Calculated properties

Crystal, Case, Method, Remark, Result
an O vacancy with added H and F near the interface of amorphous SiO2 on amorphous InGaZnO4, 1.2 Å into the amorphous InGaZnO4 from interface 2, DFT-HSE06, one site in one model; not checked against measurements, "binding energy (positive if bound) relative to free H and F atoms, charge +1 before and after 7.43 eV; binding energy (positive if bound) relative to free H and F atoms, charge 0 before and after 7.12 eV; binding energy relative to a free H atom and a free F atom (positive if bound), Fermi level at the CBM of amorphous InGaZnO4 7.30 eV"
oxygen vacancy in amorphous In–Al–O (In:Al = 2:1), "E_F = E_CBM, μ = ½E(O2)", HSE06 (relaxed in HSE06), a learned potential made the glass; not checked against measurements, "standard deviation of the formation energy over sites, charge state +2 0.66 eV"